## HfSn₂SiO₈ (Pmmm), (001) in-plane biaxial strain of +2%, no out-of-plane cell relaxation
SevenNet-0 (machine-learned potential) results
elastic strain energy: 15.86 meV atom⁻¹
average in-plane stress (tensile positive): 10.52 GPa

## Ga₃AlP₃Sb (P3m1), ε_biax = +1.5% in the (101̄0) plane
PBEsol results
elastic strain energy: 4.025 meV atom⁻¹
average in-plane stress (tensile positive): 2.137 GPa

## Ni₃Fe (R3̄m), ε = +2% along [112̄0], all other strain components zero
MACE-MPA-0 (machine-learned potential) results
elastic strain energy: 4.221 meV atom⁻¹
uniaxial stress (tension positive): 5.842 GPa

## Ta₃CN₂ (Imm2), under +2.25% shear between [001] and [100]
PET-MAD-S 1.6 (machine-learned potential) results
elastic strain energy: 3.447 meV atom⁻¹
shear stress τ: 4.102 GPa

## molybdenum phosphide (P6₃/mmc), uniaxial strain ∥ [11̄00]: -1.5%
PBEsol results
elastic strain energy: 2.839 meV atom⁻¹
uniaxial stress (tension positive): -4.294 GPa

## wurtzite aluminum nitride, (101̄0) in-plane biaxial strain of +1.6%, no out-of-plane cell relaxation
PBEsol results
elastic strain energy: 7.548 meV atom⁻¹
average in-plane stress (tensile positive): 7.181 GPa

## ordered Sn₀.₂Si₀.₈C (R3m), (0001) in-plane biaxial strain of +3%, no out-of-plane cell relaxation
PET-OMAD-S+D3(BJ) (machine-learned potential) results
elastic strain energy: 30.30 meV atom⁻¹
average in-plane stress (tensile positive): 13.54 GPa

## antimony telluride, 2D sheet, biaxially strained in plane by +1.5%
PBE results
elastic strain energy: 2.818 meV atom⁻¹
mean in-plane stress (σ_xx + σ_yy)/2 (negative in compression): 1.054 N/m